Computed values

| Formula | Space group | Case | Functional | Remark | Griffith work of fracture after relaxation (both fracture surfaces together, lowest-energy structure identified by r2SCAN) [J m-2] |
|---|---|---|---|---|---|
| C | Fd3̄m, cubic | brittle cleavage parallel to the (110) crystallographic plane, with a stepped cut in a cell of 2.52 × 7.12 Å | r²SCAN | not checked against measurements | 9.75 |